Simulation summary

We ran LC-ωPBE-D3(BJ)/SMD//B3LYP-D4 with no outer waters on the reaction of [NbO(C3H2O4)(OH)(H2O)2] with C3H4O4 in water to give [NbO(C3H2O4)(C3H3O4)(H2O)2] and H2O (ligand, in any protonation state: malonate) (remark: not checked against measurements, and ωB97M-V/SMD's mean absolute error on binding constants is 9.3 log units) and found that its log_10 K (25 °C) is 0.6.

When the aqueous equilibrium [Zr(OH)4(H2O)2] + C9H7NO ⇌ [Zr(C9H6NO)(OH)3(H2O)] + 2 H2O (ligand, in any protonation state: 8-hydroxyquinolinate) is calculated with r²SCAN-D4/SMD//B3LYP-D4 with no outer waters (remark: not checked against measurements, and ωB97M-V/SMD's mean absolute error on binding constants is 9.3 log units), the log_10 K (25 °C) is 7.4.

When the reaction [Hf(OH)2(H2O)6]²⁺ + C4H6O5 ⇌ [Hf(C4H4O5)(H2O)5]²⁺ + 3 H2O in aqueous solution (ligand, in any protonation state: L-malate) is calculated with LC-ωPBE-D3(BJ)/SMD//B3LYP-D4 with no outer waters (remark: not checked against measurements, and ωB97M-V/SMD's mean absolute error on binding constants is 9.3 log units), the log_10 K (25 °C) is 9.6.

We ran PBE0-D3(BJ)/SMD//B3LYP-D4 with 12 explicit outer waters on the reaction [Zr(OH)2(H2O)6]²⁺ + C9H7NO ⇌ [Zr(C9H6NO)(OH)(H2O)4]²⁺ + 3 H2O in aqueous solution (ligand, in any protonation state: 8-hydroxyquinolinate) (remark: not checked against measurements, and ωB97M-V/SMD's mean absolute error on binding constants is 2.5 log units) and found that its log_10 K (25 °C) is 9.8.